Compound & Symmetry & Theory & Remark & Excess enthalpy over a mechanical mixture of C2/m TaAs$_2$ and C2/m TaP$_2$ [meV/atom] \\
\hline
triclinic Ta$_4$As$_3$P$_5$ & P1, No. 1 & DFT-LDA & - & 14.33 \\
triclinic Ta$_2$AsP$_3$ & P1, No. 1 & M06-SX & doubtful: it includes the strain energy of another functional's geometry & 3.620 \\